bare, unpassivated (101̄0) GaN, F atom (bonded to Ga of the surface) of the adsorbed product of the step WF6 → WF5* + F*, areal coverage of 1.01 per square nanometer
functional: r2SCAN+rVV10
remark: the product may have lower forms
F–Ga bond length to the surface: 1.76 Å
height above the topmost non-hydrogen atom of the adsorbate-free surface: 1.7 Å